Relaxed structures from a DFT study of a regular Si-O bond near the interface of nitrided SiO2 on Si(001)

They can include metastable forms and reference structures, such as a clean host or a free molecule. Learned potentials proposed many of the starting structures, and made any amorphous part.

A reaction's end (H7N9O80Si169), relaxed in HSE06:
265
Lattice="12.1738 0 0 0 12.1738 0 0.1774 0.0424 29.7856" pbc="T T T"
O 0.739 5.749 0.158
O 4.878 9.836 0.19
O 7.217 2.589 0.333
Si 10.707 11.731 0.345
Si 1.621 0.294 0.378
Si 8.764 3.045 0.575
Si 4.023 5.376 0.577
Si 10.768 7.878 0.615
Si 6.371 10.363 0.628
Si 5.782 1.912 0.677
O 1.289 3.396 0.662
Si 3.429 9.275 0.735
Si 8.497 6.992 0.751
Si 0.072 6.334 1.576
Si 9.795 1.259 1.752
Si 1.412 2.201 1.77
Si 10.945 9.879 1.817
Si 4.856 3.659 1.918
Si 8.611 4.96 1.904
Si 3.755 7.287 1.893
Si 7.351 8.64 1.919
Si 6.103 0.035 2.015
Si 2.424 10.934 1.971
Si 11.643 1.841 3.118
Si 10.559 5.44 3.103
Si 1.836 6.756 3.137
Si 8.027 0.615 3.228
Si 6.737 4.321 3.21
Si 3.08 2.968 3.266
Si 5.557 7.916 3.255
Si 9.168 9.286 3.253
Si 0.598 10.303 3.252
Si 4.238 11.642 3.31
Si 0.034 0.023 4.539
Si 7.377 2.473 4.542
Si 11.055 3.649 4.533
Si 2.428 4.883 4.494
Si 9.855 7.328 4.451
Si 6.146 6.103 4.61
Si 1.249 8.508 4.595
Si 4.895 9.759 4.575
Si 3.699 1.244 4.701
Si 8.576 11.026 4.668
Si 9.204 3.08 5.896
Si 0.661 4.278 5.92
Si 4.267 5.488 5.888
Si 8.025 6.722 5.872
Si 11.598 7.918 5.925
Si 3.084 9.134 5.933
Si 6.719 10.38 5.944
Si 1.833 0.62 5.961
Si 5.572 1.861 5.957
Si 10.426 11.612 5.966
Si 6.137 0.024 7.309
Si 9.801 1.268 7.288
Si 1.257 2.469 7.297
Si 4.91 3.691 7.282
Si 8.597 4.908 7.265
Si 12.215 6.101 7.282
Si 3.688 7.301 7.279
Si 7.37 8.533 7.255
Si 11.014 9.752 7.289
Si 2.468 10.956 7.29
Si 7.979 0.631 8.637
Si 3.087 3.071 8.65
Si 6.747 4.315 8.621
Si 1.866 6.706 8.648
Si 5.533 7.915 8.616
Si 9.176 9.149 8.634
Si 4.296 11.582 8.64
Si 11.614 1.87 8.656
Si 10.402 5.514 8.65
Si 0.663 10.338 8.657
Si 12.232 0.015 9.974
Si 3.681 1.233 9.988
Si 7.362 2.472 9.96
Si 11.022 3.702 10.005
Si 2.495 4.903 10.027
Si 6.143 6.124 10.017
Si 9.775 7.333 10.016
Si 1.252 8.512 10.027
Si 4.897 9.737 9.98
Si 8.572 10.97 9.989
Si 5.525 1.857 11.294
Si 9.184 3.096 11.321
Si 6.727 10.348 11.32
Si 10.416 11.573 11.32
Si 1.868 0.606 11.357
Si 0.668 4.287 11.382
Si 4.319 5.543 11.397
Si 7.96 6.721 11.397
Si 11.591 7.931 11.392
Si 3.077 9.129 11.377
Si 9.829 1.257 12.611
Si 6.084 12.186 12.623
Si 1.311 2.445 12.707
Si 4.984 3.682 12.674
Si 8.576 4.873 12.744
Si 12.184 6.094 12.749
Si 7.33 8.56 12.736
Si 10.991 9.78 12.735
Si 2.421 10.939 12.735
Si 3.696 7.361 12.807
Si 7.957 0.656 13.852
Si 11.641 1.817 14.019
Si 3.191 3.055 14.011
Si 4.271 11.56 14.018
Si 6.767 4.244 14.113
Si 10.383 5.441 14.141
Si 1.807 6.73 14.113
Si 9.161 9.189 14.074
Si 5.546 7.984 14.176
Si 0.601 10.359 14.168
Si 2.497 4.847 15.345
Si 8.529 11.117 15.292
Si 3.775 1.224 15.366
Si 7.401 2.345 15.364
Si 9.728 7.321 15.394
Si 12.18 0.053 15.505
Si 11.03 3.566 15.464
Si 6.158 6.065 15.469
Si 4.943 9.885 15.536
Si 1.126 8.504 15.556
Si 5.777 1.207 16.614
Si 1.868 0.918 16.697
Si 9.37 2.399 16.654
Si 0.861 3.859 16.686
Si 4.157 5.828 16.675
Si 3.116 8.903 16.744
Si 6.651 11.127 16.713
Si 10.111 12.175 16.677
Si 7.86 7.022 16.76
Si 11.349 8.078 16.884
O 3.752 7.398 16.999
H 10.787 9.455 16.957
O 1.389 2.399 17.238
O 7.116 8.432 17.254
H 5.263 8.19 17.905
H 5.585 1.78 17.973
O 0.704 4.857 17.959
O 2.339 12.154 17.962
O 9.071 3.199 18.097
O 4.237 5.195 18.183
N 9.964 11.374 18.237
O 0.39 10.519 18.334
N 2.9 9.464 18.407
N 7.214 10.791 18.358
O 5.369 8.64 18.762
Si 1.917 10.826 18.785
Si 7.112 9.12 18.899
Si 8.515 6.622 18.958
Si 8.473 11.691 19.091
Si 11.228 7.451 19.237
O 8.489 8.228 19.248
Si 11.193 10.588 19.19
O 8.188 1.115 19.299
Si 8.409 2.711 19.495
Si 0.855 5.187 19.531
O 7.195 5.944 19.607
N 10.034 6.133 19.637
Si 3.898 8.705 19.591
Si 3.808 5.558 19.706
O 0.468 6.763 19.71
O 6.95 3.36 19.83
O 3.633 7.159 19.931
O 2.361 4.912 20.043
N 11.043 9.019 20.051
O 11.936 4.3 20.323
O 1.959 11.078 20.378
O 11.379 11.716 20.363
Si 6.584 4.779 20.531
O 6.715 9.316 20.508
O 4.979 4.951 20.638
O 8.819 11.185 20.604
Si 10.415 4.766 20.699
N 9.416 3.291 20.795
O 3.961 9.591 20.924
H 7.477 9.306 21.084
Si 10.147 11.699 21.408
Si 2.878 10.591 21.614
Si 10.759 9.03 21.774
O 7.336 4.97 21.954
O 9.896 0.911 22.096
O 10.514 5.333 22.237
O 9.4 8.261 22.208
Si 9.327 2.394 22.307
O 3.481 11.921 22.29
O 10.542 10.517 22.408
O 12.01 8.446 22.623
O 2.107 9.729 22.725
O 7.86 2.198 23.008
O 5.841 0.494 23.072
O 10.37 3.02 23.353
Si 7.059 5.639 23.395
Si 10.988 4.493 23.542
O 5.46 5.571 23.475
Si 4.309 0.296 23.553
O 0.42 4.44 23.636
O 7.495 7.189 23.558
Si 0.926 9.112 23.62
Si 8.777 8.174 23.715
Si 6.986 1.21 23.969
O 2.904 5.25 24.001
O 3.846 1.742 24.154
O 8.394 9.638 24.322
O 7.779 4.753 24.545
O 7.909 0.056 24.57
Si 4.379 5.434 24.634
H 9.755 7.561 24.604
O 1.431 7.933 24.6
O 0.361 10.28 24.57
Si 1.584 4.652 24.722
O 4.162 11.374 24.735
O 10.352 5.048 24.915
O 10.279 11.438 25.097
O 6.182 1.948 25.209
Si 8.726 10.988 25.168
Si 4.628 2.447 25.42
O 4.67 4.068 25.452
O 4.52 6.774 25.528
O 1.899 3.311 25.556
Si 8.964 4.63 25.647
Si 11.652 10.91 25.75
O 1.126 5.671 25.864
O 5.352 9.381 25.908
Si 0.903 7.239 25.964
Si 4.357 10.65 26.149
O 11.506 7.428 26.237
O 9.062 3.141 26.269
Si 5.255 7.857 26.482
O 0.335 12.043 26.506
O 2.98 10.009 26.727
O 8.36 10.771 26.725
O 6.727 7.359 26.836
N 3.785 2.055 26.896
O 8.685 5.638 26.855
O 11.252 9.863 26.905
Si 2.299 2.936 27.08
O 1.686 7.803 27.242
O 9.213 8.175 27.235
O 4.842 11.755 27.247
Si 10.807 8.387 27.326
O 10.806 1.506 27.497
Si 8.142 7 27.499
Si 9.4 2.272 27.601
O 1.164 2.011 27.717
Si 2.864 8.748 27.745
Si 12.245 0.846 27.771
H 7.276 1.351 27.8
O 4.282 7.953 27.774
N 8.24 1.053 27.867
Si 4.212 0.856 28.051
O 2.337 4.231 28.075
Si 8.449 11.556 28.139
O 11.317 8.081 28.812
O 9.533 3.312 28.853
O 9.871 11.342 28.909
O 2.953 0.437 28.983
O 5.349 1.484 29.016
O 7.961 6.791 29.074
O 7.312 10.861 29.055
H 5.103 5.623 29.201
O 2.57 9.194 29.254
N 0.218 0.119 29.357
Si 2.085 4.686 29.628
